Computed values

[r2SCAN] rhombohedral graphite (C), substitutional boron impurity, 2% B: computed occupied-unoccupied gap = 0.000 eV
[r2SCAN] TaNbC2 (P4/mmm, no. 123): E_mix (ref. TaC and NbC, both Fm-3m) = -2.756 meV/atom
[SevenNet-0 (machine-learned potential)] TiAs (P6_3/mmc, no. 194), (11-20) facet, 3.7 Å film: surface energy = 0.88 J/m2
[r2SCAN] SnGe2Si5 (P3m1), Ga substituting for Ge (next to 1 Ge and 3 Si), 1 in 8: unit-cell parameter a = 3.953 Å, lattice constant c = 13.19 Å, ⟨d⟩ from the doped site to its 4 NNs = 2.391 Å, ΔV/V (per-atom volumes) = -0.102 %
[PBEsol] SbAsO4, free-standing 2D crystal: ionisation energy = 6.73 eV
[vdW-DF-cx] TaPO5 (P4/nmm), (100) surface, 12.9 Å film: ionisation energy = 7.73 eV
[LDA] Re3Co (P63/mmc), (10-10) surface, 13.8 Å film: surface energy = 3.77 J/m2
[LDA] In (Cmce), (001) surface, 5.1 Å film (remark: doubtful): density of states within about 0.2 eV of the Fermi energy = 0.532 states/eV per atom